When H_i defect in an MIM stack, Ru(0001)/a-Al2O3/Ru(0001) (3.4 Å from the electrode's outer plane at interface 1, in the amorphous Al2O3, 10.5×10¹³ per cm²) is calculated with LAK (remark: one site in one model), the defect-to-electrode electron transfer (Bader charge analysis) is 0.52 and the Bader charge of the H atom is 0.58 e.
We ran DD-PBE0 on HSE06 geometries on a zirconium–scandium defect pair (Zr_Hf–Sc_Hf) in baddeleyite-type hafnium oxide (charge +1, spin 1, about C1 symmetry, nucleus: O with 3 Hf at 2.04 to 2.20 Å, 4.03 Å from the atom with the most spin) and found that its ¹⁷O isotropic hyperfine coupling constant is -9.37 MHz, its anisotropic ¹⁷O hyperfine coupling constant b (A∥ = a + 2b) is -9.07 MHz, its C_Q(¹⁷O) is -2.21 MHz and its local spin population from Voronoi analysis is 0.106 electrons.
When a gain peak (mostly the antisymmetric C-H stretch of CH3 bonded to N) in the infrared difference spectrum (after less before, reacting groups only, field normal to the surface, 20 cm-1 line width) of the step O-Mo(NMe2)3* → O-MoH(NMe2)2* + MeN=CH2 (earlier: Mo(NMe2)4 binds at O-H and loses NMe2 as HNMe2) on α-cristobalite SiO2(101) with 4.9 single silanols per nm² (1.6 nm² cell) is calculated with r2SCAN+rVV10 (remark: such values missed their lab check in r2SCAN+rVV10; the product may have lower forms), the ν̃_harm is 3062 cm⁻¹.
When the band of the symmetric Si-C stretch of CH3 bonded to Si (one mode per cell) at the reacting site after the step SiMe3(NMe2) → SiMe3* + NMe2* on pristine (0001) face of beta-Si3N4 (1.5 nm² cell) is calculated with r2SCAN+rVV10 (remark: such values missed their lab check in r2SCAN+rVV10; the product may have lower forms), the ν̃_harm is 690 cm⁻¹.
When one HF molecule in amorphous As2Se3 (at one cell's bottleneck, centred 1.81 Å from the nearest atom of the undisturbed glass, closest contact H to Se 2.14 Å) is calculated with r2SCAN+rVV10 (remark: a learned potential made the glass; a lower path may be missing), the hopping distance for the barrier crossing is 3.5 Å, the max. net displacement of a matrix atom in the diffusion jump is 0.9 Å, the single-hop migration barrier from the shallower site (coarser settings) is 0.16 eV and the saddle-point energy of that single hop relative to its lower-energy endpoint (lower-precision settings) is 0.36 eV.
When a 5-layer stack of InSe in AbbA CaaC AbbA BccB CaaC stacking (sites lettered from the bottom, anions in capitals) is calculated with optB86b-vdW (remark: not checked against measurements), the average electrostatic potential at the atoms of layer 2 relative to those of layer 1 (layers numbered from the bottom) is 31.3 mV, the average electrostatic potential at the atoms of layer 3 relative to those of layer 2 (layers numbered from the bottom) is -6.5 mV, the average electrostatic potential at the atoms of layer 4 relative to those of layer 3 (layers numbered from the bottom) is -9.1 mV and the average electrostatic potential at the atoms of layer 5 relative to those of layer 4 (layers numbered from the bottom) is -27.7 mV.
We ran rev-vdW-DF2 on the HCOOH* → HCO* + OH* step on acac-precovered Ir(211) (1.6 acac nm⁻²) (1.82 nm² cell, acac: acetylacetonate) (remark: the layer has a lower arrangement that the search missed; counts from the reactant's rearranged layer; the top may be too high, as its layer is in a higher form than the reactant's; the search may have missed a lower arrangement of the layer) and found that its transition-state C–O bond length for the bond being broken is 1.85 Å, its transition-state imaginary-mode wavenumber with immobile slab atoms, sign dropped is 286 cm⁻¹, its net Bader charge of the adsorbate at the transition state is -0.61 e and its zero-point vibrational energy correction to the forward reaction barrier is -0.05 eV.
We ran r2SCAN+rVV10 on one B atom on free-standing monolayer h-BN with a 21.8° tilt boundary of pentagons and heptagons, with B-B bonds (the relaxed defect's two sides differ, and one is called the upper, at the transition state for passing through) (remark: bonds of the sheet break open; the top is no saddle, but the path's highest minimum; changing places with one of the sheet's atoms may be far easier) and found that its height h relative to the sheet's mid-plane (positive above) is -0.90 Å, its Bader effective charge of B is 0.59 e, its site-projected magnetic moment of B inside its PAW sphere is 0.34 μB, its minimum B(guest)–N(sheet) distance is 1.40 Å, its shortest distance from the guest B to the sheet's B is 1.61 Å and its maximum atomic displacement Δr_max within the membrane is 0.82 Å.
When an O atom (bonded to 1 In and 3 Zn; 3.07 Å from the defect) at an O vacancy with one H 3.0 Å away (charge -1; as H on metal; the missing O was bonded to 1 In and 3 Zn; the metals nearest to the vacant site are Zn at 1.4 Å, Zn at 1.5 Å, In at 2.1 Å, Zn at 2.5 Å and Zn at 3.2 Å) in amorphous oxide of In and Zn in the atomic ratio 1:3 is calculated with HSE06 on r2SCAN geometries (remark: such values missed their lab check; a learned potential made the glass; it may ionize in a larger cell; metals trap two of the electrons, and in HSE06 such forms are almost never as stable as charge +1), the nuclear quadrupole coupling constant C_Q of ¹⁷O is -1.37 MHz.
When an iridium interstitial (Ir_i) in 4H-silicon carbide (4H polytype, charge +2, spin 1/2, about Cs symmetry, nucleus: Si with 4 C at 1.77 to 2.05 Å and 1 Ir at 2.20 Å, 2.2 Å from the atom with the most spin, mean of 2 alike) is calculated with HSE06 (remark: this charge is never the stable one; sensitive to the k-mesh; the isotropic part lacks core polarization), the eigenvalue of A(²⁹Si) closest to zero is 6.47 MHz, the ²⁹Si principal hyperfine coupling constant (intermediate in magnitude) is 6.92 MHz and the largest-magnitude principal value of the ²⁹Si hyperfine tensor is -13.7 MHz.
When SiFI adsorbed on the (110) facet of Mo5Si3 with Si as the terminating layer is calculated with rev-vdW-DF2, the minimum adsorbate–surface Si–Mo distance is 2.50 Å, the intra-adsorbate F–Si bond length is 1.62 Å and the intra-adsorbate Si–I bond length is 2.51 Å.
We ran r2SCAN+rVV10//rev-vdW-DF2 on Ru(acac)2(CO)2* -> Ru(acac)2(CO)* + CO* on Ru(10-15), Al precoverage 5.9 per nm² (1.69 nm² cell, acac: acetylacetonate) (remark: the same calculation in rev-vdW-DF2 missed its lab check on clean surfaces' barriers) and found that its activation energy (E_a) relative to the adsorbed reactant state is 1.08 eV and its transition-state energy relative to the gas-phase reactant is -4.00 eV.